First-principles data

Within PBEsol on r2SCAN+rVV10 geometries, a ferroelectric Pca2_1 Hf0.5Zr0.5O2(001) film sandwiched between W(110) electrodes under short-circuit conditions (monodomain layer 8 cation planes thick, ordered cation sublattice, abrupt junctions, bcc W strained to be commensurate with the layer, P measured from cubic fluorite, N-rich upper interface (1/2 extra per outermost cation), polarized toward it) (remark: not checked against measurements; includes any change in the interface's reconstruction) is found to have an uncorrected N incorporation energy at the stoichiometric interface, referenced to N2 at 0 K of -2.13 eV per N added.